With r2SCAN+rVV10, we obtain for Y3Te2 in R-3m, rhombohedral a maximum ρλ over the transport axes of 51.0 ×10⁻¹⁶ Ω m².
With r²SCAN, we obtain for Pd4PtBi2 in C2/m, monoclinic a maximum ρλ over the transport axes of 22.5 ×10⁻¹⁶ Ω m².
With r²SCAN, we obtain for In2Rh3O8 in C2/m, monoclinic a maximum ρλ over the transport axes of 122 ×10⁻¹⁶ Ω m² and a transport spin polarization of -100 %.
Calculations on Zr2NbPt in Ama2 with r²SCAN yield a maximum ρλ over the transport axes of 14.4 ×10⁻¹⁶ Ω m².
With r²SCAN, we obtain for Ca2RuRh3Si4 in P-4m2, tetragonal a maximum ρλ over the transport axes of 19.1 ×10⁻¹⁶ Ω m².
With r²SCAN, we obtain for CaZrTaIr2 in I-4m2 a maximum ρλ over the transport axes of 20.1 ×10⁻¹⁶ Ω m².
Calculations on Au6ZnGa2 in C2/m, monoclinic with r²SCAN yield a maximum ρλ over the transport axes of 15.9 ×10⁻¹⁶ Ω m².
With r²SCAN, we obtain for ScHfNi in Pnma a maximum ρλ over the transport axes of 33.1 ×10⁻¹⁶ Ω m².
Calculations on Sc3Ni2Si4 in Pnma with r²SCAN yield a maximum ρλ over the transport axes of 43.7 ×10⁻¹⁶ Ω m².
With r²SCAN, we obtain for La2VIr3P4 in P-4m2, tetragonal a maximum ρλ over the transport axes of 71.9 ×10⁻¹⁶ Ω m².
With r²SCAN, we obtain for Zr3Co2In2 in Cmmm, orthorhombic a maximum ρλ over the transport axes of 66.8 ×10⁻¹⁶ Ω m².
Calculations on V6FeRu in Cmmm, orthorhombic with r²SCAN yield a maximum ρλ over the transport axes of 11.8 ×10⁻¹⁶ Ω m² and a transport spin polarization of -24 %.
With r²SCAN, we obtain for La3MgCo8 in P3m1 a maximum ρλ over the transport axes of 103 ×10⁻¹⁶ Ω m².
With r2SCAN+rVV10, we obtain for SnGeSe3 in P-31m, trigonal a maximum ρλ over the transport axes of 38.0 ×10⁻¹⁶ Ω m².
Calculations on ScZnAl2 in Ama2, orthorhombic with r²SCAN yield a maximum ρλ over the transport axes of 17.3 ×10⁻¹⁶ Ω m².
Calculations on NbBeBi in Cmcm, orthorhombic with r2SCAN+rVV10 yield a maximum ρλ over the transport axes of 67.9 ×10⁻¹⁶ Ω m².
With r²SCAN, we obtain for MgTi2Fe8Ga in R3m, rhombohedral a maximum ρλ over the transport axes of 16.0 ×10⁻¹⁶ Ω m² and a transport spin polarization of 52 %.
With r²SCAN, we obtain for CaPt2Si3 in C2/m, monoclinic a maximum ρλ over the transport axes of 108 ×10⁻¹⁶ Ω m².
With r²SCAN, we obtain for Zr4Si3Sb5 in P-4m2 a maximum ρλ over the transport axes of 89.1 ×10⁻¹⁶ Ω m².
With r²SCAN, we obtain for SrYMg2Au4 in R-3m a maximum ρλ over the transport axes of 28.1 ×10⁻¹⁶ Ω m².
With r²SCAN, we obtain for Sr3Cu2Ga4 in C2/m, monoclinic a maximum ρλ over the transport axes of 58.8 ×10⁻¹⁶ Ω m².
Calculations on Y3FeZn in C2/m, monoclinic with r²SCAN yield a maximum ρλ over the transport axes of 35.0 ×10⁻¹⁶ Ω m² and a transport spin polarization of 7 %.
Calculations on CuPd2S4 in Cmmm with r²SCAN yield a maximum ρλ over the transport axes of 201 ×10⁻¹⁶ Ω m².
Calculations on Sr3NiGa3 in C2/m with r²SCAN yield a maximum ρλ over the transport axes of 73.8 ×10⁻¹⁶ Ω m².
Calculations on Ba2ZnGa4Si3 in P-4m2 with r²SCAN yield a maximum ρλ over the transport axes of 166 ×10⁻¹⁶ Ω m².
Calculations on CrNi5Rh2 in Pbam, orthorhombic with r²SCAN yield a maximum ρλ over the transport axes of 9.84 ×10⁻¹⁶ Ω m² and a transport spin polarization of -27 %.
Calculations on Sc6Ge2AsS3 in C2/m, monoclinic with r²SCAN yield a maximum ρλ over the transport axes of 34.4 ×10⁻¹⁶ Ω m².
With r²SCAN, we obtain for CaMnIrP2 in I-4m2, tetragonal a maximum ρλ over the transport axes of 35.9 ×10⁻¹⁶ Ω m².
With r²SCAN, we obtain for Cu4MnS4 in I-42m a maximum ρλ over the transport axes of 35.0 ×10⁻¹⁶ Ω m² and a transport spin polarization of 100 %.
Calculations on Zr2Cr3Mn in C2/m, monoclinic with r²SCAN yield a maximum ρλ over the transport axes of 22.3 ×10⁻¹⁶ Ω m² and a transport spin polarization of 8 %.
Calculations on La12Pd5Sn in Immm, orthorhombic with r²SCAN yield a maximum ρλ over the transport axes of 30.4 ×10⁻¹⁶ Ω m².
Calculations on Cr2Al in I4/mmm, tetragonal with r²SCAN yield a maximum ρλ over the transport axes of 221 ×10⁻¹⁶ Ω m².